First-principles data

Within HSE, AgAl5 (C2/m) is found to have a formation enthalpy of 0.02 eV per atom.

SSnY2 (R-3m, No. 166) was studied in HSE, where its formation enthalpy equals -1.46 eV per atom.

Within OFR2, BaIn5 (P6/mmm, No. 191) is found to have a formation enthalpy of -0.33 eV per atom.

Within r²SCAN, InNSc2Y (P4/mmm, No. 123) is found to have a formation enthalpy of -1.23 eV per atom.